With DFT (PBEsol), we obtain for P substituting for B in AlB2-type YB2 [P6/mmm] (1 in 16) a substitution energy of -1.46 eV.
Calculations on Zn substituting for In in MnRh2In [Fm-3m] (1 in 8) with DFT (PBEsol) (remark: not the ground state) yield a near-Fermi-level density of states (DOS, window half-width ≈ 0.4 eV) of 0.730 states/eV per atom, a spin polarization P close to the Fermi level of 63.31 %, a total magnetization of the cell of 32.75 Bohr magnetons and a highest spin moment of any atom of 3.651 Bohr magnetons.
Calculations on the cubic CrSc2H6 (111) surface [No. 225] (3.7 Å film) with r2SCAN+rVV10 yield an EA of 2.30 eV.
With optB86b-vdW, we obtain for tetragonal PtCo2Fe [No. 99] (remark: doubtful: it includes the strain energy of another functional's geometry) a ΔEf of -0.03 eV/atom.